formula  case  theory  remark  energetically favored charge state with the Fermi level at the top of the valence band of amorphous In₂O₃ [e]  equilibrium defect charge in the n-type limit, EF = EC of amorphous In₂O₃ [e]
substitutional silicon (Si_In) with additional hydrogen near the a-HfO₂/a-In₂O₃ heterointerface  depth in a-In₂O₃ = 3.1 Å, relative to interface 1  TASK  one site in one model; shallow levels aren't counted; includes a wider rearrangement of the stack  4  2